Calculated properties

Compound  Symmetry  Case  Functional  Lowest optical phonon at the zone centre (negative if imaginary) [cm⁻¹]
AlB2-type vanadium diboride  P6/mmm, No. 191  -  revPBE  462.0
cubic perovskite calcium titanate  -  at 1.5 GPa  PBEsol  -130.5
FeB-type hafnium monosilicide  Pnma, No. 62  -  PBE  106.6
SrGaGeH  P3m1, No. 156  -  PBE  107.8
Mg3PbS4  Pm-3m, No. 221  -  PET-OMat-S (machine-learned potential)  67.96
Lu2ScAlO6  I4/m, No. 87  -  MACE-MPA-0 (machine-learned potential)  -236.6
WC-type molybdenum mononitride  P-6m2, No. 187  +2% uniaxial strain along [1-100], other dimensions held  PBEsol  479.0
CaNaO2  P4/mmm, No. 123  -  SevenNet-0 (machine-learned potential)  150.8
B3NAsSb  P3m1, No. 156  -  PET-OMat-S (machine-learned potential)  -168.2
ordered Mg0.25Zn0.75S0.5Se0.5  P3m1, No. 156  -  PET-OMAD-S (machine-learned potential)  43.32
ZnTe  F-43m  -1% biaxial strain in the (110) plane  PBE  170.0
hcp copper  -  at 6 GPa  PET-OMAD-S (machine-learned potential)  110.4
YLuSi2O7  C2, No. 5  -  SevenNet-0 (machine-learned potential)  97.85
NaNiFeAs2  I-4m2, No. 119  -  PET-OMat-S (machine-learned potential)  122.2
Au2Bi  Fd-3m, No. 227  at 1 GPa  PET-OMAD-S (machine-learned potential)  17.81
ordered In0.8Al0.2Sb  I-4, No. 82  -  SevenNet-0 (machine-learned potential)  47.63